Simulation summary

When W at the Ir Σ3 (111)[1-10] symmetric tilt GB (fcc) (Ir-site substitution in the boundary plane, coverage one solute per 0.77 nm²) is calculated with r2SCAN (remark: this method missed its lab check), the energy of the segregated solute minus that of the solute on a substitutional site in bulk Ir is -0.06 eV.